First-principles data

At the DFT (PBEsol) level, Cs4GaVAs4 in I222 ((010)-plane biaxial strain: -2.4%) shows a unit-cell edge length a of 6.068 Å, a unit-cell parameter b of 7.970 Å, a unit-cell parameter c of 14.07 Å, a mass per unit volume of 4.645 g/cm3, an average distance from each atom to its closest neighbor of 2.794 Å and a min. As–1NN distance of 2.372 Å. According to DFT (LDA), PbSiN2 in P3m1 has a harmonic average of the effective mass of holes over crystal directions of 0.431 m_e. At the HSE06@PBE level, a sheet of ordered InTe0.5Se0.5 shows a computed VBM–CBM gap of 1.7 eV. At the GFN1-xTB (tight binding) level, a sheet of ZrMoS4 (strained +2.4% along both in-plane axes) shows an E_strain of 12.12 meV atom⁻¹ and an average in-plane stress (tensile positive) of 2.207 N/m. According to DFT (r2SCAN), ordered Na0.5Li0.5H in P4/mmm (remark: doubtful) has a conduction-band effective mass of 0.47 m_e. At the DFT (PBEsol) level, Ga2AlAs3 in P3m1 (+2.4% biaxial strain in the (0001) plane) (remark: without LO-TO splitting) shows an ω_max(Γ) of 356 cm⁻¹. According to DFT (PBE), TaVRe2 in P2/m has an electronic density of states near the Fermi level (within about 0.2 eV) of 0.581 states/eV per atom and an average band velocity magnitude at E_F of 5.431 10⁵ m/s. At the DFT (PBEsol) level, Fe2CoPd in P4/mmm shows a magnetic moment of 1.9 Bohr magnetons per atom. According to PBE+D3(BJ), ZrSnS4 in P2/m has a bulk modulus K of 36 GPa. According to SevenNet-l3i5 (machine-learned potential), ordered HfNiGe0.5Si1.5 in Pm (remark: doubtful: it relaxed to a cell whose proportions differ from the given one's by over 8%) has a shear modulus (VRH average) of 40.98 GPa and an aggregate Young's modulus Y (VRH) of 111.8 GPa. At the rVV10 level, CuZnO2 in P4mm shows an average volume per atom of 12 Å³ per atom. According to DFT (PBE), ordered In0.5Ga0.5AlO3 in R3 (remark: doubtful) has a harmonic average of the effective mass of holes over crystal directions of 1.700 m_e.